Computed values

3C-CSi [F4̄3m]; PET-OMat-S (machine-learned potential); energy relative to the R3m phase: -4.13 meV per atom